amorphous InGaZnO4 (cooled at 270 K/ps), Ga atom (bonded to 4 O; 3.04 Å from the defect) at interstitial H (charge -1; as H on metal; nearest metals Zn at 1.7 Å, In at 1.9 Å, Zn at 2.6 Å, Ga at 2.8 Å and Ga at 3.0 Å) by HSE06 on r2SCAN geometries (remark: such values missed their lab check; a learned potential made the glass; usually not the lowest form at this charge) -> quadrupole coupling C_Q of ⁷¹Ga 13.7 MHz